Computed values

## B1 Na1 Se2 (I-42d, #122)
HSE06 results
volume per atom: 19.6 A^3/atom

## B2 Ni5 (Cmmm, #65), spin-restricted
HISS results
N(E) within ~0.4 eV of EF: 0.453 states/eV per atom
total energy minus that of the run with ferromagnetic starting moments: 288.0 meV per Ni atom

## OF2 (Pnma), at 4 GPa
mTASK results
theoretical minimum direct band gap: 4.233 eV

## ordered Cs0.5Rb0.5Na2As (Pmm2, #25)
MACE-MPA-0 (machine-learned potential) results
VRH shear modulus G: 7.61 GPa
polycrystalline Young's modulus (Hill): 19.49 GPa
Poisson's ratio (Hill): 0.281
polycrystalline longitudinal sound velocity: 2.942 km s⁻¹
transverse elastic wave velocity in the polycrystal: 1.623 km s⁻¹
Debye temperature from elastic constants: 167.7 K

## Hg1 Ni7 (Fm-3m, #225)
TM results
formation energy per atom: 0.15 eV atom⁻¹

## 1T-platinum(IV) sulfide (P-3m1, #164)
r2SCAN+D3(BJ) results
VRH shear modulus G: 36.75 GPa
polycrystalline Young's modulus (Hill): 89.04 GPa
C11: 215.8 GPa
C12: 64.58 GPa
C13: 27.51 GPa

## B3 In2 N5 (I-4m2, #119), pressure: 2 GPa
r²SCAN results
me*: 0.23 m0

## RhLi7 (Fm-3m)
r²SCAN results
lattice parameter a: 7.924 angstrom
density: 2.022 g cm⁻³
mean nearest-neighbor separation: 2.801 angstrom
shortest Li–X distance (X in the first shell): 2.801 angstrom
longest center-to-vertex distance in the Li coordination polyhedron: 2.801 angstrom

## C17H10FN3O2 (P-1, #2)
rVV10 results
min. optical phonon freq. at Γ (imag. as negative): 32.86 1/cm

## Mn2NiMoO6 (R3), at 8 GPa
r²SCAN results
remark: doubtful
lattice parameter a: 4.982 angstrom
unit-cell parameter c: 13.87 angstrom
density: 6.027 g cm⁻³
mean nearest-neighbor separation: 1.942 angstrom
shortest O–X distance (X in the first shell): 1.892 angstrom
longest center-to-vertex distance in the O coordination polyhedron: 2.148 angstrom

## Cd2TeSO8 (P-4m2)
SOGGA results
me*: 0.46 m0

## Ag1 Hf3 Mn2 (P4/mmm, #123)
RPA@r2SCAN results
remark: doubtful: it includes the strain energy of another functional's geometry
formation energy per atom: -0.10 eV atom⁻¹